## vacancy-ordered double perovskite Cs₂PbCl₆ in Fm3̄m, (111) surface plane, 12.5 Å slab
DFT (PBEsol) results
remark: doubtful: it includes the strain energy of another functional's geometry
surface energy per unit area: 0.06 J m-2

## C1 W1 in P6₃/mmc, (101̄0) surface plane, 12.6 Å slab
MACE-MPA-0 (machine-learned potential) results
surface energy per unit area: 3.19 J m-2
experiment: C1 W1 (P-6m2): mean surface energy = 2.8 J/m²